the gas-phase protolysis Hf(CH3O)(NH2)3 + NH3 → Hf(NH2)4 + CH3OH by transition-state theory with Eckart tunneling on ωB97M-V//ωB97X-D3(BJ) (remark: this method missed its lab check on rates) -> log10 P_rxn (per collision, T = 100 °C, high-pressure limit) -10.4, log10 P_rxn (per collision, T = 200 °C, high-pressure limit) -8.8, log10 P_rxn (per collision, T = 300 °C, high-pressure limit) -8.0, log10 P_rxn (per collision, T = 400 °C, high-pressure limit) -7.4
the gas-phase ligand exchange GaF3 + SiH(CH3)3 → GaHF2 + SiF(CH3)3 by transition-state theory with Eckart tunneling on ωB97M-V//ωB97X-D3(BJ) (remark: not checked against measurements; overstated, as the saddle lies below the reactants) -> log10 P_rxn (per collision, T = 100 °C, high-pressure limit) -2.2, log10 P_rxn (per collision, T = 200 °C, high-pressure limit) -2.8, log10 P_rxn (per collision, T = 300 °C, high-pressure limit) -3.2, log10 P_rxn (per collision, T = 400 °C, high-pressure limit) -3.5
gas-phase protolysis NiCp2 + CH3C(O)OH → Ni(CH3C(O)O)Cp + CpH by transition-state theory with Eckart tunneling on ωB97M-V//ωB97X-D3(BJ) (remark: this method missed its lab check on rates) -> log10 P_rxn (per collision, T = 100 °C, high-pressure limit) -13.9, log10 P_rxn (per collision, T = 200 °C, high-pressure limit) -12.0, log10 P_rxn (per collision, T = 300 °C, high-pressure limit) -10.7, log10 P_rxn (per collision, T = 400 °C, high-pressure limit) -9.8
the gas-phase insertion NbH3Cp2 + SiCl2 → NbH2(SiHCl2)Cp2 by transition-state theory with Eckart tunneling on ωB97M-V//ωB97X-D3(BJ) (remark: this method missed its lab check on rates; overstated, as the saddle lies below the reactants; may be far slower at low pressure) -> log10 P_rxn (per collision, T = 100 °C, high-pressure limit) -1.6, log10 P_rxn (per collision, T = 200 °C, high-pressure limit) -2.5, log10 P_rxn (per collision, T = 300 °C, high-pressure limit) -3.1, log10 P_rxn (per collision, T = 400 °C, high-pressure limit) -3.5
gas-phase ligand exchange Ti(N(CH3)2)4 + Al(CH3)2Cl → Ti(N(CH3)2)3Cl + Al(N(CH3)2)(CH3)2 by transition-state theory with Eckart tunneling on ωB97M-V//ωB97X-D3(BJ) (remark: not checked against measurements; a lower saddle may exist; overstated, as the saddle lies below the reactants) -> log10 P_rxn (per collision, T = 100 °C, high-pressure limit) 0.0, log10 P_rxn (per collision, T = 200 °C, high-pressure limit) -0.1, log10 P_rxn (per collision, T = 300 °C, high-pressure limit) -0.9, log10 P_rxn (per collision, T = 400 °C, high-pressure limit) -1.8
protonolysis reaction NbF5 + CH3C(O)OH → Nb(CH3C(O)O)F4 + HF in the gas phase by transition-state theory with Eckart tunneling on ωB97M-V//ωB97X-D3(BJ) (remark: this method missed its lab check on rates; overstated, as the saddle lies below the reactants) -> log10 P_rxn (per collision, T = 100 °C, high-pressure limit) -4.5, log10 P_rxn (per collision, T = 200 °C, high-pressure limit) -4.7, log10 P_rxn (per collision, T = 300 °C, high-pressure limit) -4.8, log10 P_rxn (per collision, T = 400 °C, high-pressure limit) -4.9
gas-phase insertion WH2Cp2 + SiF2 → WH(SiHF2)Cp2 by transition-state theory with Eckart tunneling on ωB97M-V//ωB97X-D3(BJ) (remark: this method missed its lab check on rates; may be far slower at low pressure) -> log10 P_rxn (per collision, T = 100 °C, high-pressure limit) -20.8, log10 P_rxn (per collision, T = 200 °C, high-pressure limit) -17.6, log10 P_rxn (per collision, T = 300 °C, high-pressure limit) -15.5, log10 P_rxn (per collision, T = 400 °C, high-pressure limit) -14.0
gas-phase reaction HfCp2Cl2 + cyclo[CH2SiH2CH2SiH2] → Hf(CH2SiH2CH2SiH2Cl)Cp2Cl, second reactant: a molecular model of a carbosilane ring of two Si; surface modeled: a low-k organosilicate by transition-state theory with Eckart tunneling on ωB97M-V//ωB97X-D3(BJ) (remark: not checked against measurements; another of the model's groups binds in the highest saddle, which may lie too low) -> log10 P_rxn (per collision, T = 100 °C, high-pressure limit) -25.7, log10 P_rxn (per collision, T = 200 °C, high-pressure limit) -21.7, log10 P_rxn (per collision, T = 300 °C, high-pressure limit) -19.1, log10 P_rxn (per collision, T = 400 °C, high-pressure limit) -17.3
protonolysis reaction Al(CH3)2Cl + CH3C(O)OH → Al(CH3C(O)O)(CH3)2 + HCl in the gas phase by transition-state theory with Eckart tunneling on ωB97M-V//ωB97X-D3(BJ) (remark: this method missed its lab check on rates; overstated, as the saddle lies below the reactants) -> log10 P_rxn (per collision, T = 100 °C, high-pressure limit) -2.5, log10 P_rxn (per collision, T = 200 °C, high-pressure limit) -3.1, log10 P_rxn (per collision, T = 300 °C, high-pressure limit) -3.4, log10 P_rxn (per collision, T = 400 °C, high-pressure limit) -3.6
the gas-phase ligand exchange Ti(CH3)Cl3 + SiH2I2 → TiCl3I + SiH2ICH3 by transition-state theory with Eckart tunneling on ωB97M-V//ωB97X-D3(BJ) (remark: not checked against measurements) -> log10 P_rxn (per collision, T = 100 °C, high-pressure limit) -24.1, log10 P_rxn (per collision, T = 200 °C, high-pressure limit) -20.5, log10 P_rxn (per collision, T = 300 °C, high-pressure limit) -18.2, log10 P_rxn (per collision, T = 400 °C, high-pressure limit) -16.5
the gas-phase protolysis Al(CH3)(NH2)2 + NH3 → Al(NH2)3 + CH4 by transition-state theory with Eckart tunneling on ωB97M-V//ωB97X-D3(BJ) (remark: this method missed its lab check on rates) -> log10 P_rxn (per collision, T = 100 °C, high-pressure limit) -11.0, log10 P_rxn (per collision, T = 200 °C, high-pressure limit) -9.7, log10 P_rxn (per collision, T = 300 °C, high-pressure limit) -8.7, log10 P_rxn (per collision, T = 400 °C, high-pressure limit) -8.0
the gas-phase protolysis BBrI2 + HI → BI3 + HBr by transition-state theory with Eckart tunneling on ωB97M-V//ωB97X-D3(BJ) (remark: this method missed its lab check on rates) -> log10 P_rxn (per collision, T = 100 °C, high-pressure limit) -17.3, log10 P_rxn (per collision, T = 200 °C, high-pressure limit) -14.6, log10 P_rxn (per collision, T = 300 °C, high-pressure limit) -12.7, log10 P_rxn (per collision, T = 400 °C, high-pressure limit) -11.4